DFT results

Sc3Ni2Si2 (Pbcm)
functional: r2SCAN meta-GGA
density of states at the Fermi level: 0.78 per eV per atom

YNi2Al3 (P6/mmm)
functional: r2SCAN meta-GGA
density of states at the Fermi level: 0.36 per eV per atom

FeRuRhGe (F-43m)
functional: r2SCAN meta-GGA
density of states at the Fermi level: 0.49 per eV per atom

HoPdGa (Pnma)
functional: r2SCAN meta-GGA
density of states at the Fermi level: 0.53 per eV per atom

Ga2 Te1 Y5 (I4/mcm)
functional: r2SCAN meta-GGA
density of states at the Fermi level: 0.70 per eV per atom

Co1 In1 Y3 (P-1)
functional: r2SCAN meta-GGA
density of states at the Fermi level: 0.61 per eV per atom

Ba2InGaN (P21/m)
functional: r2SCAN+rVV10
density of states at the Fermi level: 0.39 per eV per atom

Co4 La8 Sr1 (I4/m)
functional: r2SCAN meta-GGA
density of states at the Fermi level: 0.87 per eV per atom

Cr1 Se2 Sn1 (R-3m)
functional: r2SCAN meta-GGA
density of states at the Fermi level: 0.32 per eV per atom

Ca3 Ga1 Ge3 (Imm2)
functional: r2SCAN meta-GGA
density of states at the Fermi level: 0.35 per eV per atom

Ca3MnN4 (Pnma)
functional: r2SCAN meta-GGA
density of states at the Fermi level: 0.27 per eV per atom

La1 Mg1 Sc1 Sn2 (I-4m2)
functional: r2SCAN meta-GGA
density of states at the Fermi level: 0.37 per eV per atom

Hf1 Nb1 Sc14 (Amm2)
functional: r2SCAN meta-GGA
density of states at the Fermi level: 1.02 per eV per atom

rock-salt europium sulphide
functional: r2SCAN+rVV10
density of states at the Fermi level: 0.38 per eV per atom

BaPtGe (Pnma)
functional: r2SCAN meta-GGA
density of states at the Fermi level: 0.22 per eV per atom

Ag1 B1 Pd4 (Immm)
functional: r2SCAN meta-GGA
density of states at the Fermi level: 0.29 per eV per atom